| formula | case | method | result |
|---|---|---|---|
| gas-phase proton-transfer reaction WCl6 + HBr → WBrCl5 + HCl | - | ωB97X-D3(BJ) | W-Br distance (new bond in the first product) 2.43 Å; W-Br Mayer bond order (new bond in the first product) 1.16; Hirshfeld charge on the W in the first product 0.55 e; H-Cl distance (new bond in the second product) 1.28 Å; H-Cl Mayer bond order (new bond in the second product) 0.99 |
| vapor-phase ligand metathesis of WBr5 with AlH(CH3)2 giving WHBr4 and Al(CH3)2Br | - | ωB97X-D3(BJ) | W-Br distance (reacting bond in the first reactant) 2.39 Å; W-Br Mayer bond order (reacting bond in the first reactant) 1.20; Hirshfeld charge on the W in the first reactant 0.39 e; Al-H distance (reacting bond in the second reactant) 1.59 Å; Al-H Mayer bond order (reacting bond in the second reactant) 0.94; Hirshfeld charge on the Al in the second reactant 0.55 e |
| W(OH)3Br2 + H2O → W(OH)4Br + HBr TS (protolysis, gas phase) | doublet path, step 2 of 2 | ωB97X-D3(BJ) | W-Br distance (bond that the reaction breaks) 3.96 Å; W-Br Mayer bond order (bond that the reaction breaks) 0.05; H-O distance (bond that the reaction breaks) 1.37 Å; H-O Mayer bond order (bond that the reaction breaks) 0.26; W-O distance (bond that the reaction forms) 2.02 Å; W-O Mayer bond order (bond that the reaction forms) 0.74 |